Compound & Symmetry & Theory & Polycrystalline longitudinal sound velocity [km/s] & Transverse sound velocity v$_t$ of the polycrystalline aggregate [km/s] & Debye temperature derived from elastic moduli [K] \\
\hline
Zr4Ta4AgAu3 & I4mm & PBEsol & 4.256 & 2.127 & 267.9 \\
NiAlSn & F$\bar{4}$3m & PET-OMat-S (machine-learned potential) & 4.862 & 2.422 & 311.6 \\
BeZnCdTe3 & Cc & r²SCAN & 3.827 & 2.100 & 228.6 \\
Ba$_2$TiSnS$_6$ & Fm$\bar{3}$m & MACE-MPA-0 (machine-learned potential) & 4.926 & 2.634 & 303.6 \\